Crystal  Symmetry  System  Method  Density of states within about 0.2 eV of the Fermi level [states/eV per atom]
Nb<sub>5</sub>Te<sub>4</sub>  I4/m  +1% biaxial strain in the (001) plane  SOGGA11  0.610